Relaxed structures from a DFT study of Mg on Si's site at the Si core of the basal 30° Shockley partial in SiC (P63mc)

They can include metastable forms and reference structures, such as a clean host or a free molecule. Learned potentials proposed many of the starting structures, and made any amorphous part.

The defect in the dipole's cell (C448MgSi447, net moment 2 μB), relaxed in r2SCAN:
896
Lattice="19.1785 -20.1684 -0.681 18.2296 20.1684 0.7312 0 0 12.3107" pbc="T T T"
C 20.713 -0.308 0.018
Si 11.87 0.265 0.048
Si 17.146 0.312 0.035
Si 20.819 -2.199 0.138
C 15.397 -0.329 0.09
C 17.266 -17.961 0.186
Si 20.832 -17.334 0.192
C 20.884 -15.447 0.247
C 20.899 -5.349 0.244
Si 19.105 -4.729 0.231
C 19.055 -2.831 0.162
C 24.441 -2.795 0.193
Si 15.492 -2.219 0.195
Si 26.219 -2.156 0.215
C 15.548 -15.436 0.28
Si 19.111 -14.809 0.255
C 19.134 -12.913 0.287
C 24.508 -12.927 0.32
Si 15.583 -12.287 0.319
Si 20.917 -12.284 0.291
C 15.589 -10.403 0.322
C 20.928 -10.394 0.304
Si 17.37 -9.773 0.299
Si 22.712 -9.766 0.325
C 17.36 -7.878 0.284
C 22.706 -7.86 0.32
Si 15.582 -7.261 0.298
Si 20.916 -7.245 0.285
C 15.562 -5.374 0.272
Si 13.782 -4.756 0.312
Si 24.474 -4.7 0.282
C 13.743 -2.862 0.276
Si 10.25 -2.318 0.337
C 13.799 -12.903 0.36
C 10.253 -10.39 0.426
C 26.291 -10.404 0.387
Si 12.035 -9.772 0.374
C 12.03 -7.891 0.355
Si 10.252 -7.284 0.416
Si 26.283 -7.219 0.393
C 10.248 -5.413 0.421
C 26.282 -5.301 0.36
Si 28.072 -9.772 0.452
C 28.069 -7.856 0.477
Si 8.479 -4.784 0.495
Si 29.895 -4.706 0.539
C 8.486 -2.907 0.535
C 31.672 -5.351 0.593
C 29.935 -2.801 0.595
Si 4.997 -2.221 0.649
Si 8.667 0.248 0.592
C 3.219 -2.847 0.664
Si 31.752 -2.197 0.682
C 5.072 -0.328 0.747
C 31.868 -0.3 0.826
Si 3.324 0.313 0.775
Si 35.42 0.32 0.832
Si 30.147 0.358 0.89
C 3.424 2.201 0.872
Si 7.05 2.788 0.938
C 8.849 2.114 0.99
C 30.204 2.244 1.019
Si 33.742 2.847 0.955
C 7.093 4.684 0.997
Si 5.303 5.339 0.964
Si 7.117 7.858 1.044
Si 28.492 2.97 1.143
Si 10.702 5.295 1.124
Si 32.018 5.378 1.065
C 10.701 7.211 1.127
C 28.483 4.818 1.163
Si 26.706 5.424 1.243
C 26.702 7.297 1.233
Si 12.478 7.851 1.208
Si 28.481 7.908 1.171
C 12.469 9.753 1.217
Si 24.925 10.401 1.228
C 24.928 12.281 1.223
Si 12.474 12.92 1.246
C 24.994 2.26 1.324
C 12.502 4.683 1.261
C 23.181 4.756 1.326
Si 16.078 5.35 1.33
Si 21.401 5.376 1.346
C 16.055 7.246 1.285
C 21.383 7.266 1.311
Si 17.828 7.876 1.306
Si 23.151 7.899 1.286
C 17.819 9.765 1.293
C 23.148 9.777 1.266
Si 14.251 10.388 1.262
Si 19.597 10.4 1.293
C 14.255 12.29 1.281
C 19.604 12.292 1.299
Si 17.828 12.914 1.307
Si 23.158 12.909 1.269
C 17.852 14.803 1.337
C 23.173 14.791 1.3
Si 16.081 15.435 1.335
Si 21.41 15.431 1.336
C 14.344 2.189 1.425
C 19.708 2.217 1.433
Si 12.526 2.785 1.356
Si 17.917 2.838 1.431
Si 23.214 2.872 1.379
C 17.867 4.727 1.361
C 16.13 17.33 1.395
Si 17.922 17.961 1.413
C 23.353 -0.294 1.539
Si 19.807 0.322 1.541
Si 25.069 0.371 1.46
C 17.998 19.853 1.492
C 18.062 -0.32 1.579
Si 14.454 0.298 1.603
C 19.926 -17.968 1.714
Si 18.165 -17.33 1.734
C 16.395 -2.845 1.734
C 21.734 -2.817 1.699
Si 18.151 -2.21 1.689
Si 23.502 -2.184 1.696
C 12.665 -0.352 1.696
C 18.21 -15.443 1.787
Si 16.445 -14.804 1.819
Si 21.789 -14.819 1.795
C 16.461 -12.913 1.848
C 21.819 -12.919 1.816
Si 18.246 -12.29 1.832
C 18.256 -10.4 1.838
Si 20.036 -9.764 1.84
C 14.691 -7.879 1.845
C 20.029 -7.866 1.824
Si 18.246 -7.253 1.817
C 18.225 -5.362 1.781
C 23.584 -5.332 1.822
Si 16.441 -4.739 1.793
Si 21.782 -4.716 1.777
C 27.201 -2.73 1.825
Si 12.829 -2.234 1.808
Si 12.915 -12.273 1.907
Si 23.608 -12.294 1.854
C 12.922 -10.397 1.903
C 23.61 -10.396 1.873
Si 14.701 -9.769 1.864
Si 25.393 -9.764 1.917
C 25.389 -7.849 1.922
Si 12.913 -7.265 1.882
Si 23.594 -7.234 1.865
C 12.893 -5.378 1.867
Si 11.114 -4.758 1.943
Si 27.189 -4.669 1.907
Si 9.363 -9.772 1.974
C 9.36 -7.898 1.961
Si 7.589 -7.275 2.022
Si 28.967 -7.23 2.033
C 7.597 -5.401 2.044
C 28.976 -5.319 2.048
C 11.067 -2.832 1.95
Si 5.838 -4.75 2.104
Si 7.665 -2.259 2.116
Si 29.037 -2.177 2.13
Si 32.581 -4.726 2.155
C 5.875 -2.857 2.162
C 32.628 -2.827 2.22
Si 2.347 -2.209 2.213
C 7.827 -0.368 2.195
Si 34.431 -2.204 2.26
C 2.417 -0.317 2.291
Si 0.664 0.316 2.312
Si 6.025 0.287 2.276
C 29.227 -0.287 2.408
C 34.513 -0.311 2.357
Si 32.761 0.331 2.391
C 6.126 2.174 2.445
Si 4.342 2.82 2.429
Si 27.609 0.55 2.49
C 32.842 2.217 2.488
C 4.394 4.712 2.488
Si 9.783 2.726 2.621
Si 31.099 2.868 2.56
C 9.796 4.644 2.627
C 31.119 4.75 2.608
Si 8.004 5.308 2.56
C 8.02 7.22 2.586
C 27.606 2.36 2.7
Si 29.369 5.421 2.691
C 29.366 7.294 2.698
Si 9.8 7.848 2.654
C 9.792 9.755 2.681
Si 11.572 10.39 2.746
Si 25.834 2.929 2.835
C 25.824 4.794 2.802
Si 13.398 5.328 2.801
Si 24.048 5.402 2.849
C 13.381 7.23 2.763
C 24.04 7.283 2.823
Si 15.157 7.865 2.812
Si 20.492 7.886 2.848
Si 25.814 7.907 2.778
C 15.146 9.759 2.807
C 20.486 9.771 2.83
C 25.813 9.778 2.759
Si 16.926 10.394 2.829
Si 22.261 10.404 2.81
C 11.572 12.3 2.771
C 16.932 12.29 2.842
C 22.267 12.29 2.811
Si 15.153 12.913 2.829
Si 20.495 12.915 2.839
C 11.61 2.135 2.898
C 22.356 2.232 2.937
C 15.194 4.713 2.87
C 20.528 4.737 2.897
Si 18.744 5.362 2.893
C 18.722 7.256 2.852
C 15.177 14.806 2.859
C 20.516 14.8 2.869
Si 18.749 15.434 2.886
C 18.793 17.327 2.942
C 26.047 -0.253 3.021
C 17.04 2.207 2.979
Si 15.241 2.824 2.953
Si 20.573 2.85 2.958
C 15.406 -0.333 3.134
C 20.702 -0.309 3.099
Si 17.151 0.311 3.093
Si 22.443 0.338 3.057
C 19.051 -2.83 3.241
Si 20.814 -2.2 3.218
C 17.264 -17.965 3.26
Si 20.831 -17.343 3.266
C 20.879 -15.462 3.315
Si 19.108 -14.814 3.336
C 15.562 -5.374 3.346
C 20.898 -5.343 3.32
Si 19.104 -4.727 3.31
C 13.743 -2.866 3.333
C 24.448 -2.786 3.268
Si 15.492 -2.222 3.26
Si 26.231 -2.139 3.296
Si 11.794 0.254 3.297
C 15.544 -15.437 3.354
C 13.786 -12.903 3.43
C 19.128 -12.919 3.365
C 24.526 -12.926 3.384
Si 15.566 -12.285 3.389
Si 20.906 -12.277 3.352
C 15.585 -10.401 3.394
C 20.927 -10.39 3.381
Si 12.036 -9.773 3.45
Si 17.37 -9.774 3.383
Si 22.71 -9.765 3.408
C 12.032 -7.892 3.433
C 17.357 -7.877 3.359
C 22.704 -7.858 3.4
Si 15.582 -7.262 3.375
Si 20.913 -7.237 3.363
C 26.283 -5.301 3.437
Si 13.783 -4.758 3.384
Si 24.477 -4.693 3.359
C 10.254 -10.389 3.504
C 26.294 -10.402 3.465
Si 28.073 -9.77 3.53
Si 10.253 -7.286 3.485
Si 26.285 -7.218 3.471
C 10.247 -5.416 3.491
C 28.07 -7.855 3.553
Si 8.476 -4.79 3.584
Si 29.892 -4.703 3.621
C 8.474 -2.918 3.645
Si 10.23 -2.317 3.598
C 31.671 -5.349 3.671
C 3.219 -2.846 3.735
C 29.929 -2.796 3.681
Si 4.999 -2.222 3.718
Si 31.745 -2.191 3.764
C 5.083 -0.329 3.791
Si 3.328 0.31 3.832
Si 8.595 0.261 3.841
C 31.842 -0.294 3.914
Si 35.42 0.319 3.907
C 3.427 2.196 3.947
Si 30.098 0.365 3.997
Si 7.038 2.801 4.024
Si 33.741 2.848 4.031
Si 5.304 5.339 4.045
C 8.815 2.136 4.086
C 30.198 2.245 4.1
C 7.088 4.692 4.076
Si 32.017 5.379 4.14
Si 7.128 7.861 4.12
C 10.22 -0.508 4.16
Si 28.476 2.937 4.235
C 28.48 4.803 4.241
Si 10.703 5.295 4.198
C 10.697 7.211 4.203
Si 28.483 7.91 4.248
C 12.507 4.688 4.332
Si 26.708 5.421 4.322
C 26.705 7.296 4.31
Si 12.476 7.851 4.285
C 12.468 9.753 4.294
C 23.149 9.777 4.344
Si 14.25 10.389 4.34
Si 24.925 10.402 4.305
C 24.928 12.282 4.299
Si 12.473 12.921 4.324
Si 23.158 12.91 4.345
C 24.994 2.263 4.398
Si 12.539 2.795 4.428
C 17.866 4.725 4.44
C 23.18 4.756 4.404
Si 16.077 5.348 4.408
Si 21.401 5.376 4.423
C 16.054 7.245 4.363
C 21.383 7.266 4.389
Si 17.828 7.876 4.384
Si 23.151 7.9 4.364
C 17.819 9.765 4.371
Si 19.596 10.399 4.371
C 14.254 12.291 4.358
C 19.603 12.292 4.377
Si 17.828 12.914 4.385
C 17.852 14.803 4.415
C 23.173 14.792 4.373
Si 16.081 15.436 4.413
Si 21.41 15.431 4.411
Si 25.095 0.374 4.526
C 14.36 2.191 4.497
C 19.705 2.216 4.512
Si 17.915 2.836 4.51
Si 23.217 2.871 4.455
C 16.13 17.331 4.472
Si 17.922 17.962 4.491
C 23.359 -0.288 4.599
Si 19.797 0.321 4.621
C 17.999 19.855 4.57
C 21.939 -12.999 4.701
C 18.044 -0.318 4.66
Si 14.539 0.297 4.665
C 19.931 -17.965 4.795
Si 18.164 -17.334 4.807
C 16.382 -2.839 4.812
C 21.734 -2.817 4.775
Si 18.143 -2.209 4.767
Si 23.501 -2.177 4.77
C 12.85 -0.367 4.752
C 18.204 -15.46 4.856
Si 16.444 -14.8 4.892
Si 21.8 -14.842 4.856
C 16.428 -12.91 4.904
Si 18.223 -12.301 4.922
Si 23.636 -12.285 4.934
C 18.256 -10.4 4.915
Si 14.708 -9.778 4.943
Si 20.043 -9.748 4.935
C 14.704 -7.893 4.924
C 20.017 -7.842 4.886
Si 18.244 -7.245 4.891
Si 23.601 -7.225 4.942
C 12.927 -5.418 4.944
C 18.218 -5.354 4.859
C 23.586 -5.326 4.894
Si 16.435 -4.735 4.872
Si 21.782 -4.718 4.856
C 27.195 -2.733 4.903
Si 12.875 -2.261 4.882
Si 12.92 -12.273 4.986
C 12.925 -10.396 4.981
C 23.614 -10.39 4.952
Si 25.393 -9.76 4.995
C 9.364 -7.891 5.04
C 25.394 -7.845 4.998
Si 12.931 -7.286 4.96
Si 11.155 -4.838 5.017
Si 27.187 -4.665 4.985
C 11.168 -3.009 5.02
Si 9.365 -9.769 5.052
Si 7.588 -7.277 5.101
Si 28.966 -7.229 5.111
C 7.589 -5.406 5.125
C 28.974 -5.32 5.126
Si 5.828 -4.756 5.183
Si 32.583 -4.725 5.232
C 5.843 -2.871 5.242
Si 7.603 -2.253 5.198
Si 29.019 -2.152 5.217
C 32.632 -2.828 5.294
Si 2.354 -2.209 5.291
Si 34.432 -2.203 5.336
C 7.617 -0.361 5.295
C 2.436 -0.317 5.367
C 34.518 -0.309 5.43
Si 0.674 0.317 5.39
Si 5.931 0.299 5.368
C 29.153 -0.26 5.498
Si 32.769 0.333 5.461
C 6.107 2.18 5.525
Si 4.338 2.821 5.511
C 32.844 2.22 5.565
Si 31.099 2.869 5.636
C 4.403 4.7 5.566
Si 8.006 5.308 5.638
Si 9.802 2.739 5.688
C 9.802 4.651 5.704
C 31.122 4.752 5.686
C 8.017 7.221 5.667
Si 9.798 7.847 5.733
C 27.588 2.373 5.777
Si 29.371 5.424 5.762
C 13.378 7.228 5.841
C 29.37 7.297 5.775
C 9.791 9.755 5.759
C 25.814 9.78 5.836
Si 11.571 10.39 5.824
C 11.571 12.3 5.849
C 10.246 -0.516 5.899
Si 25.834 2.934 5.907
C 25.819 4.8 5.88
Si 13.395 5.325 5.882
Si 24.048 5.405 5.926
C 18.722 7.255 5.929
C 24.04 7.286 5.9
Si 15.155 7.864 5.89
Si 20.493 7.886 5.926
Si 25.815 7.908 5.855
C 15.145 9.758 5.885
C 20.486 9.771 5.908
Si 16.926 10.393 5.907
Si 22.262 10.404 5.888
C 16.932 12.29 5.919
C 22.268 12.292 5.888
Si 15.153 12.913 5.907
Si 20.496 12.916 5.916
C 15.178 14.806 5.936
C 20.517 14.801 5.946
C 11.641 2.153 5.958
C 22.36 2.231 6.015
Si 15.237 2.823 6.034
Si 20.577 2.849 6.036
C 15.193 4.713 5.951
C 20.529 4.737 5.974
Si 18.746 5.362 5.97
Si 18.75 15.436 5.963
C 18.797 17.329 6.02
C 25.948 -0.284 6.062
Si 22.453 0.337 6.126
Si 27.587 0.556 6.137
C 17.038 2.207 6.062
C 15.398 -0.328 6.246
C 20.709 -0.309 6.174
Si 11.87 0.264 6.203
Si 17.147 0.312 6.191
C 17.266 -17.963 6.341
Si 20.834 -17.321 6.349
C 19.053 -2.83 6.317
C 24.432 -2.797 6.347
Si 20.816 -2.2 6.294
C 15.549 -15.434 6.435
C 20.883 -15.425 6.406
Si 19.079 -14.8 6.408
C 18.942 -12.988 6.433
C 17.362 -7.874 6.44
Si 20.918 -7.257 6.441
C 15.561 -5.373 6.428
C 20.897 -5.351 6.4
Si 19.106 -4.729 6.386
Si 24.471 -4.697 6.438
C 13.742 -2.862 6.432
Si 15.492 -2.218 6.351
Si 26.206 -2.143 6.361
C 13.794 -12.903 6.516
C 24.513 -12.933 6.478
Si 15.581 -12.291 6.476
Mg 20.903 -12.305 6.474
C 15.589 -10.404 6.478
C 26.292 -10.403 6.543
C 20.941 -10.221 6.45
Si 12.037 -9.774 6.529
Si 17.375 -9.775 6.456
Si 22.698 -9.743 6.484
C 12.032 -7.892 6.511
C 22.729 -7.831 6.476
Si 15.586 -7.261 6.454
Si 26.285 -7.216 6.55
C 26.281 -5.298 6.517
Si 13.782 -4.756 6.467
Si 10.25 -2.319 6.492
C 10.255 -10.39 6.581
Si 28.071 -9.771 6.608
C 28.07 -7.855 6.632
Si 10.254 -7.285 6.572
C 10.249 -5.414 6.576
C 31.673 -5.35 6.748
Si 8.479 -4.785 6.65
Si 29.895 -4.702 6.695
C 8.487 -2.908 6.69
Si 8.669 0.246 6.747
C 3.219 -2.847 6.819
C 29.937 -2.8 6.75
Si 4.997 -2.222 6.805
Si 31.753 -2.193 6.837
C 5.073 -0.33 6.903
Si 3.323 0.312 6.931
C 31.876 -0.298 6.981
Si 35.419 0.321 6.985
C 3.424 2.198 7.028
Si 30.145 0.348 7.054
C 8.852 2.112 7.146
Si 7.054 2.784 7.095
Si 33.743 2.849 7.109
Si 5.306 5.331 7.124
C 30.2 2.243 7.174
C 7.098 4.681 7.153
Si 32.019 5.379 7.22
Si 7.116 7.858 7.202
Si 28.483 2.977 7.295
C 28.487 4.828 7.317
Si 10.701 5.295 7.279
C 10.697 7.211 7.281
Si 28.485 7.907 7.327
C 12.502 4.683 7.416
Si 26.708 5.425 7.397
C 16.055 7.246 7.44
C 26.704 7.299 7.388
Si 12.476 7.851 7.363
Si 23.152 7.899 7.441
C 12.468 9.753 7.372
C 17.819 9.765 7.448
C 23.149 9.777 7.422
Si 14.25 10.388 7.417
Si 19.597 10.4 7.448
Si 24.925 10.401 7.383
C 14.254 12.29 7.436
C 24.928 12.281 7.378
Si 12.473 12.92 7.402
Si 23.158 12.909 7.425
C 24.999 2.254 7.478
Si 12.526 2.785 7.512
Si 23.222 2.868 7.534
C 17.868 4.726 7.517
C 23.182 4.754 7.481
Si 16.078 5.349 7.485
Si 21.402 5.375 7.501
C 21.384 7.265 7.467
Si 17.828 7.876 7.461
C 19.603 12.292 7.454
Si 17.828 12.914 7.463
C 17.852 14.803 7.492
C 23.173 14.791 7.455
Si 16.081 15.437 7.49
Si 21.41 15.431 7.491
C 16.129 17.332 7.549
Si 25.072 0.356 7.607
C 14.344 2.19 7.581
C 19.709 2.217 7.59
Si 17.918 2.837 7.587
Si 17.922 17.963 7.568
C 17.998 19.855 7.645
C 18.063 -0.32 7.736
C 23.347 -0.295 7.694
Si 19.809 0.322 7.698
Si 18.151 -2.21 7.845
Si 14.454 0.298 7.759
C 19.929 -17.963 7.872
Si 18.165 -17.332 7.893
C 18.222 -5.356 7.937
Si 16.441 -4.737 7.948
Si 21.781 -4.719 7.933
C 16.394 -2.843 7.889
C 21.731 -2.819 7.855
Si 23.499 -2.184 7.852
C 12.665 -0.352 7.851
C 18.206 -15.46 7.954
Si 16.447 -14.801 7.977
Si 21.815 -14.807 7.976
C 16.437 -12.912 8.024
Si 18.236 -12.304 7.97
Si 23.615 -12.305 8.035
C 18.26 -10.403 7.991
C 23.615 -10.395 8.027
Si 14.704 -9.772 8.02
Si 20.049 -9.754 7.975
C 14.693 -7.88 8.001
C 20.02 -7.845 7.997
Si 12.915 -7.266 8.038
Si 18.247 -7.247 7.975
Si 23.601 -7.224 8.018
C 12.894 -5.379 8.022
C 23.585 -5.324 7.982
C 27.206 -2.72 7.976
Si 12.829 -2.234 7.964
C 21.933 -12.992 8.149
Si 12.921 -12.273 8.067
C 12.924 -10.397 8.06
Si 9.364 -9.773 8.129
Si 25.39 -9.764 8.073
C 9.361 -7.899 8.117
C 25.393 -7.846 8.079
Si 11.114 -4.758 8.099
Si 27.19 -4.66 8.061
C 11.068 -2.832 8.106
Si 7.589 -7.275 8.177
Si 28.967 -7.228 8.188
C 7.597 -5.401 8.2
C 28.976 -5.318 8.203
Si 5.838 -4.75 8.26
Si 32.582 -4.725 8.31
C 5.876 -2.858 8.318
Si 7.666 -2.26 8.272
Si 29.051 -2.164 8.291
C 7.829 -0.371 8.35
C 32.631 -2.827 8.375
Si 2.347 -2.209 8.369
Si 34.432 -2.203 8.416
C 2.417 -0.317 8.447
Si 6.027 0.284 8.432
C 34.519 -0.31 8.514
Si 0.666 0.32 8.466
Si 32.768 0.33 8.546
Si 27.639 0.552 8.51
C 29.274 -0.293 8.597
C 6.131 2.166 8.601
C 32.844 2.218 8.643
Si 4.349 2.814 8.584
C 4.41 4.692 8.643
Si 31.099 2.867 8.712
Si 8.005 5.308 8.717
C 8.019 7.221 8.745
Si 9.783 2.726 8.777
C 9.797 4.644 8.783
C 31.122 4.751 8.765
Si 29.371 5.422 8.846
Si 9.798 7.848 8.81
C 9.792 9.755 8.836
C 27.621 2.37 8.861
C 13.379 7.23 8.917
C 29.37 7.296 8.858
Si 25.815 7.906 8.933
C 25.814 9.778 8.914
Si 11.571 10.39 8.901
C 11.572 12.3 8.926
Si 25.853 2.925 8.983
C 15.194 4.713 9.025
C 25.826 4.793 8.956
Si 13.398 5.328 8.957
Si 18.745 5.362 9.048
Si 24.052 5.401 9.003
C 18.722 7.255 9.007
C 24.041 7.283 8.978
Si 15.156 7.865 8.967
Si 20.493 7.886 9.003
C 15.146 9.759 8.962
C 20.486 9.771 8.986
Si 16.926 10.394 8.984
Si 22.261 10.404 8.965
C 16.932 12.29 8.997
C 22.267 12.29 8.966
Si 15.154 12.913 8.984
Si 20.495 12.915 8.994
C 15.178 14.806 9.014
C 20.516 14.8 9.024
Si 18.749 15.435 9.041
C 11.611 2.135 9.054
C 17.04 2.207 9.135
C 22.36 2.231 9.093
Si 15.24 2.824 9.109
Si 20.576 2.849 9.114
C 20.529 4.737 9.053
C 18.793 17.327 9.097
C 26.064 -0.245 9.167
Si 17.151 0.311 9.249
Si 22.452 0.338 9.213
C 15.406 -0.333 9.29
C 20.708 -0.309 9.259
C 17.265 -17.966 9.422
Si 20.834 -17.337 9.426
C 19.053 -2.83 9.398
C 24.452 -2.783 9.424
Si 15.492 -2.222 9.416
Si 20.817 -2.199 9.374
Si 26.236 -2.124 9.442
C 20.883 -15.461 9.486
C 15.547 -15.438 9.515
Si 19.115 -14.812 9.484
C 19.14 -12.918 9.516
Si 20.941 -12.299 9.522
C 20.933 -10.397 9.533
Si 17.373 -9.776 9.526
C 17.358 -7.878 9.517
Si 15.583 -7.262 9.531
Si 20.915 -7.239 9.52
C 15.562 -5.374 9.502
C 20.899 -5.344 9.483
Si 13.784 -4.758 9.539
Si 19.105 -4.728 9.465
Si 24.479 -4.69 9.515
C 13.743 -2.866 9.489
Si 11.794 0.254 9.452
C 13.791 -12.904 9.6
C 24.542 -12.922 9.569
Si 15.573 -12.287 9.558
C 15.588 -10.402 9.555
C 26.296 -10.402 9.621
Si 12.036 -9.773 9.605
Si 22.712 -9.767 9.553
C 12.031 -7.892 9.588
C 22.706 -7.857 9.552
Si 10.253 -7.286 9.64
Si 26.286 -7.216 9.625
C 10.247 -5.416 9.647
C 26.284 -5.298 9.592
C 10.254 -10.389 9.66
Si 28.073 -9.77 9.685
C 28.071 -7.854 9.71
Si 8.476 -4.79 9.739
C 31.673 -5.352 9.826
Si 29.895 -4.706 9.775
C 8.474 -2.918 9.801
C 29.936 -2.806 9.839
Si 10.229 -2.317 9.753
C 3.219 -2.846 9.891
Si 4.999 -2.222 9.874
Si 31.752 -2.192 9.921
C 5.082 -0.33 9.946
Si 3.328 0.311 9.988
Si 8.595 0.262 9.996
C 31.865 -0.296 10.077
Si 35.422 0.318 10.066
Si 30.123 0.356 10.133
C 3.428 2.197 10.102
C 8.816 2.136 10.242
Si 7.038 2.802 10.179
Si 33.743 2.847 10.188
C 7.09 4.692 10.234
Si 5.306 5.347 10.198
C 10.22 -0.508 10.315
C 30.209 2.24 10.258
Si 32.019 5.378 10.299
Si 7.13 7.859 10.286
Si 28.489 2.937 10.373
C 28.484 4.802 10.401
Si 10.703 5.296 10.354
C 10.697 7.211 10.358
Si 12.476 7.851 10.44
Si 28.484 7.909 10.405
C 12.468 9.753 10.45
C 12.507 4.688 10.487
Si 26.71 5.419 10.475
C 16.054 7.245 10.518
C 21.384 7.266 10.544
C 26.706 7.295 10.466
Si 17.828 7.876 10.539
Si 23.152 7.899 10.518
C 17.819 9.765 10.526
C 23.149 9.777 10.499
Si 14.25 10.388 10.495
Si 19.596 10.399 10.526
Si 24.925 10.402 10.46
C 14.255 12.29 10.514
C 19.603 12.292 10.532
C 24.928 12.282 10.455
Si 12.474 12.919 10.479
Si 17.828 12.914 10.54
Si 23.158 12.91 10.5
C 23.173 14.792 10.528
C 25.003 2.266 10.553
Si 12.539 2.795 10.583
Si 23.221 2.871 10.609
C 17.866 4.725 10.595
C 23.183 4.755 10.558
Si 16.077 5.348 10.563
Si 21.403 5.376 10.578
C 17.852 14.803 10.571
Si 16.082 15.436 10.568
Si 21.41 15.431 10.566
C 16.131 17.331 10.628
Si 17.923 17.962 10.646
Si 25.119 0.383 10.665
C 14.36 2.191 10.653
C 19.706 2.217 10.667
Si 17.915 2.836 10.665
C 18 19.855 10.726
C 18.045 -0.318 10.816
C 23.381 -0.287 10.764
Si 14.538 0.297 10.821
Si 19.799 0.321 10.777
C 21.74 -2.814 10.932
Si 18.144 -2.209 10.923
Si 23.51 -2.177 10.925
C 12.849 -0.367 10.908
C 19.93 -17.969 10.952
Si 18.167 -17.33 10.967
C 18.212 -15.443 11.023
Si 21.786 -14.808 11.028
Si 18.245 -7.255 11.049
C 18.223 -5.362 11.015
Si 16.437 -4.738 11.027
Si 21.785 -4.715 11.011
C 16.385 -2.841 10.968
Si 12.875 -2.261 11.037
Si 16.447 -14.804 11.051
C 16.464 -12.912 11.084
C 21.817 -12.913 11.089
Si 12.918 -12.272 11.145
Si 18.253 -12.292 11.056
Si 23.61 -12.297 11.087
C 12.924 -10.396 11.138
C 18.258 -10.401 11.069
C 23.612 -10.396 11.105
Si 14.707 -9.776 11.097
Si 20.04 -9.77 11.064
Si 25.393 -9.764 11.148
C 14.702 -7.892 11.08
C 20.029 -7.869 11.06
Si 12.93 -7.285 11.115
Si 23.596 -7.234 11.093
C 12.927 -5.418 11.1
C 23.586 -5.331 11.053
Si 27.188 -4.666 11.138
C 27.199 -2.731 11.059
Si 9.364 -9.769 11.207
C 9.363 -7.89 11.195
C 25.39 -7.847 11.154
Si 11.154 -4.837 11.173
C 11.168 -3.008 11.176
Si 7.588 -7.277 11.256
Si 28.966 -7.231 11.266
C 7.589 -5.405 11.28
C 28.975 -5.322 11.282
Si 5.828 -4.756 11.338
Si 32.584 -4.727 11.387
C 5.843 -2.871 11.397
Si 7.602 -2.251 11.354
Si 2.354 -2.209 11.447
Si 29.024 -2.166 11.364
C 32.634 -2.83 11.452
Si 34.434 -2.205 11.493
C 7.615 -0.358 11.45
C 2.436 -0.317 11.523
Si 0.673 0.315 11.546
Si 5.928 0.304 11.523
C 29.169 -0.268 11.641
C 34.523 -0.312 11.592
Si 32.777 0.331 11.617
C 6.101 2.188 11.68
C 32.847 2.217 11.723
Si 4.332 2.834 11.663
C 4.389 4.721 11.72
Si 9.802 2.739 11.844
Si 31.105 2.869 11.787
C 31.122 4.751 11.843
Si 8.007 5.309 11.794
C 8.026 7.221 11.828
C 27.595 2.361 11.938
C 9.803 4.651 11.86
Si 29.372 5.423 11.918
C 29.369 7.295 11.935
Si 9.802 7.847 11.891
C 9.793 9.755 11.915
C 25.823 4.796 12.036
Si 13.396 5.325 12.038
C 13.379 7.228 11.996
Si 15.156 7.864 12.045
Si 25.814 7.907 12.01
C 15.146 9.758 12.04
C 25.814 9.78 11.991
Si 11.572 10.39 11.979
Si 22.262 10.404 12.043
C 11.572 12.299 12.004
C 22.268 12.292 12.044
C 10.245 -0.516 12.055
C 11.641 2.153 12.113
Si 25.83 2.934 12.065
C 15.193 4.713 12.106
C 20.529 4.737 12.129
Si 18.745 5.362 12.125
Si 24.048 5.404 12.081
C 18.722 7.255 12.085
C 24.04 7.284 12.055
Si 20.493 7.886 12.081
C 20.486 9.771 12.063
Si 16.926 10.393 12.062
C 16.933 12.29 12.074
Si 15.154 12.913 12.062
Si 20.496 12.915 12.071
C 15.179 14.805 12.092
C 20.518 14.801 12.102
Si 18.75 15.435 12.119
Si 27.616 0.551 12.156
C 17.038 2.207 12.216
C 22.361 2.232 12.169
Si 15.237 2.823 12.189
Si 20.576 2.849 12.19
C 18.797 17.328 12.175
C 25.991 -0.276 12.256
Si 22.459 0.339 12.282
